r2SCAN+rVV10 run on Ag2TaSbO6 (Fmmm) finished: mass per unit volume = 6.46 g/cm3, energy above the convex hull of competing phases = 162 meV/atom, E_coh = 5.03 eV/atom
r2SCAN+rVV10 run on HfZnP (P2₁/m) finished: mass per unit volume = 9.03 g/cm3, energy above the convex hull of competing phases = 79 meV/atom, E_coh = 4.86 eV/atom, DOS(EF) = 0.34 per eV per atom
r2SCAN+rVV10 run on Be₂CON₂ (Pmn2₁) finished: mass per unit volume = 2.85 g/cm3, energy above the convex hull of competing phases = 21 meV/atom, E_coh = 6.07 eV/atom
r2SCAN+rVV10 run on Ba₃SnO (P6₃/mmc) finished: mass per unit volume = 5.63 g/cm3, energy above the convex hull of competing phases = 29 meV/atom, E_coh = 4.24 eV/atom
r2SCAN+rVV10 run on Ti₄CO₂ (R-3m) finished: mass per unit volume = 5.10 g/cm3, energy above the convex hull of competing phases = 80 meV/atom, E_coh = 6.68 eV/atom, DOS(EF) = 0.40 per eV per atom
r2SCAN+rVV10 run on tetragonal TlInTe2 (I4/mcm) finished: mass per unit volume = 7.27 g/cm3, energy above the convex hull of competing phases = -78 meV/atom, E_coh = 2.98 eV/atom
r2SCAN+U run on α-NaMnO₂ (C2/m) finished: mass per unit volume = 4.23 g/cm3, energy above the convex hull of competing phases = -62 meV/atom; vs expt.: NaMnO2 (β, Pmmn): density = 4.2 g/cm³
r²SCAN run on Y2GaP (Cmcm) finished: mass per unit volume = 4.90 g/cm3, energy above the convex hull of competing phases = 12 meV/atom, E_coh = 4.92 eV/atom, DOS(EF) = 0.41 per eV per atom